Calculated properties

When TiVGe$_2$Si$_2$ [No. 5] is calculated with DFT (PBEsol), the near-Fermi-level density of states (DOS, window half-width ≈ 0.2 eV) is 0.363 states/eV per atom. When Bi3GaBr3 [Pm-3m] is calculated with PBE+D3(BJ) (remark: doubtful: it includes the strain energy of another functional's geometry), the heat of formation is -0.30 eV/atom. We ran DFT (PBE) on m-lithium zirconate ((001)-plane biaxial strain: +1.5%) and found that its maximum first-shell Li–neighbour separation r$_{max}$ is 2.485 Å and its ε$_{zz}$ (z normal to the (001) plane) is -0.623 %. When cesium monosilicide [No. 63] is calculated with SevenNet-0 (machine-learned potential), the heat of formation is 0.02 eV/atom.